compound & system & theory & remark & result \\
\hline
bare, unpassivated (10-10) AlN & Ti atom (in C6H18N3Ti; bonded to 3 N, and to 2 N of the surface) of the adsorbed product of the step Ti(NMe2)4 → Ti(NMe2)3* + NMe2*, surface coverage 1.08 nm⁻² & r2SCAN ΔSCF on r2SCAN+rVV10 geometries & not checked against measurements; the product may have lower forms; less sure for a transition metal in a compound & initial-state part of the Ti 2p3/2 shift (relative to Ti bonded to 4 N in gaseous Ti(NMe2)4) 2.37 eV \\
hydroxylated monoclinic HfO2(-111) surface (2.3 terminal OH/nm², 2.3 bridging OH/nm²) & Ti atom (bonded to 4 O, and to O of the surface) of intact adsorbed Ti(OMe)4, surface coverage 0.76 nm⁻² & r2SCAN ΔSCF on r2SCAN+rVV10 geometries & not checked against measurements; a bond of the surface opens; less sure for a transition metal in a compound & initial-state part of the Ti 2p3/2 shift (relative to Ti bonded to 4 O in gaseous Ti(OMe)4) 2.08 eV \\